- NpNi2Ge2 [P4/mmm], +1.5% uniaxial strain along [001], other dimensions held: hybrid DFT (HSE06) largest local magnetic moment (spin contribution) 3.277 μ_B
- Cs2ReF6 [P-3m1], +1.5% biaxial strain in the (0001) plane, other dimensions held: hybrid DFT (HSE06) largest local magnetic moment (spin contribution) 1.558 μ_B